Simulation summary

With r2SCAN meta-GGA, we obtain for an O atom (neighbours Ga at 1.89 Å (which has 4 O), Zn at 2.05 Å (4 O), In at 2.15 Å (5 O), In at 2.33 Å (4 O); 3.13 Å from the defect) at an O vacancy (charge +1; the missing O was bonded to 2 In and 2 Zn; nearest metals In at 1.8 Å, In at 2.1 Å, Zn at 2.2 Å, Zn at 2.3 Å and Ga at 3.4 Å) in low-density a-InGaZnO4 model with ρ = 5.24 g·cm⁻³ (remark: not checked against measurements; a learned potential made the glass; this form is never the stable one in HSE06) a ¹⁷O isotropic hfcc of -37.6 MHz, a principal value of A(¹⁷O) with the smallest magnitude of -28.4 MHz, an intermediate-magnitude principal component of the oxygen-17 hyperfine interaction of -28.4 MHz and a largest-magnitude principal component of the oxygen-17 hyperfine interaction of -56.1 MHz.
With LAK on r2SCAN geometries, we obtain for an O atom (neighbours In at 2.07 Å (which has 5 O), In at 2.08 Å (5 O), In at 2.14 Å (6 O); 2.42 Å from the defect) at an O vacancy (charge +1; the missing O was bonded to 3 In and 1 Zn; nearest metals In at 2.0 Å, In at 2.3 Å, Zn at 2.4 Å, In at 2.4 Å and Zn at 3.2 Å) in amorphous oxide with a metal composition of In:Ga:Zn = 4:1:1 (remark: not checked against measurements; a learned potential made the glass; it may ionize in a larger cell; this form is never the stable one in HSE06) a ¹⁷O isotropic hfcc of -51.9 MHz, a principal value of A(¹⁷O) with the smallest magnitude of -44.1 MHz, an intermediate-magnitude principal component of the oxygen-17 hyperfine interaction of -44.3 MHz and a largest-magnitude principal component of the oxygen-17 hyperfine interaction of -67.3 MHz.
Calculations on an O atom (neighbours Ga at 1.84 Å (which has 4 O), In at 2.10 Å (5 O), Zn at 2.13 Å (4 O); 2.56 Å from the defect) at interstitial H (charge 0; as H on metal; nearest metals Zn at 1.9 Å, Zn at 2.5 Å, Ga at 2.5 Å, Zn at 2.7 Å and Ga at 3.0 Å) in amorphous oxide with a metal composition of In:Ga:Zn = 1:3:2 with r2SCAN meta-GGA (remark: a learned potential made the glass; the structure isn't a minimum in HSE06; this form is never the stable one in HSE06) yield a ¹⁷O isotropic hfcc of -28.9 MHz, a principal value of A(¹⁷O) with the smallest magnitude of -16.8 MHz, an intermediate-magnitude principal component of the oxygen-17 hyperfine interaction of -16.9 MHz and a largest-magnitude principal component of the oxygen-17 hyperfine interaction of -52.9 MHz.
With r2SCAN meta-GGA, we obtain for an O atom (neighbours In at 2.05 Å (which has 5 O), In at 2.15 Å (5 O), In at 2.16 Å (6 O); 3.01 Å from the defect) at an O vacancy (charge +1; the missing O was bonded to 2 In and 1 Ga; nearest metals In at 1.8 Å, In at 2.1 Å, Ga at 2.3 Å, In at 3.0 Å and Ga at 3.4 Å) in amorphous In-Ga-Zn oxide (In:Ga:Zn = 3:2:1) (remark: not checked against measurements; a learned potential made the glass; it may ionize in a larger cell; this form is never the stable one in HSE06) a ¹⁷O isotropic hfcc of -50.0 MHz, a principal value of A(¹⁷O) with the smallest magnitude of -44.3 MHz, an intermediate-magnitude principal component of the oxygen-17 hyperfine interaction of -44.4 MHz and a largest-magnitude principal component of the oxygen-17 hyperfine interaction of -61.3 MHz.
With LAK on r2SCAN geometries, we obtain for an O atom (neighbours Ga at 1.87 Å (which has 4 O), Ga at 1.92 Å (4 O), Ga at 2.07 Å (5 O); 2.29 Å from the defect) at an O vacancy (charge +1; the missing O was bonded to 3 Ga; nearest metals Ga at 1.7 Å, Ga at 2.0 Å, Ga at 2.3 Å, Ga at 3.1 Å and Ga at 3.2 Å) in amorphous Ga2O3 (remark: not checked against measurements; a learned potential made the glass; this form is never the stable one in HSE06) a ¹⁷O isotropic hfcc of -72.3 MHz, a principal value of A(¹⁷O) with the smallest magnitude of -64.8 MHz, an intermediate-magnitude principal component of the oxygen-17 hyperfine interaction of -65.1 MHz and a largest-magnitude principal component of the oxygen-17 hyperfine interaction of -86.9 MHz.
Calculations on an O atom (neighbours Ga at 1.82 Å (which has 3 O), Ga at 1.91 Å (5 O), Zn at 1.94 Å (4 O); 3.12 Å from the defect) at an O vacancy (charge +1; the missing O was bonded to 1 In, 1 Ga and 1 Zn; nearest metals Ga at 1.9 Å, Zn at 2.3 Å, In at 2.5 Å, Ga at 3.2 Å and Zn at 3.2 Å) in amorphous In-Ga-Zn oxide (In:Ga:Zn = 1:2:1) with r2SCAN meta-GGA (remark: not checked against measurements; a learned potential made the glass; this form is never the stable one in HSE06) yield a ¹⁷O isotropic hfcc of -65.9 MHz, a principal value of A(¹⁷O) with the smallest magnitude of -57.7 MHz, an intermediate-magnitude principal component of the oxygen-17 hyperfine interaction of -58.0 MHz and a largest-magnitude principal component of the oxygen-17 hyperfine interaction of -82.1 MHz.